| formula | symmetry | system | theory | remark | isotropic ³¹P hyperfine coupling constant [MHz] | anisotropic part of the ³¹P hyperfine tensor, (A∥ − a_iso)/2 [MHz] |
|---|---|---|---|---|---|---|
| zinc blende gallium monophosphide | F-43m | gallium-site antimony (Sb_Ga), charge -1, spin 1/2, about C3v symmetry, nucleus: P with 3 Ga at 2.33 to 2.34 Å, 2.99 Å from the atom with the most spin | DD-PBE0 on HSE06 geometries | the isotropic part lacks core polarization | 544 | 28.2 |